{"formula": "magnesium iodide (MgI2)", "case": "2D slab", "xc": "DFT (LDA)", "calculated smallest direct gap [eV]": 4.033}